{"compound": "(001)-oriented HfV2 surface", "space_group": "I4_122, no. 98", "system": "outermost layer 2 V, subsurface Hf and, on the other side, outermost layer Hf, subsurface 2 V", "method": "r2SCAN", "average surface energy [J m⁻²]": 2.19, "mean direction-averaged surface stress (tensile positive) [N/m]": 2.3}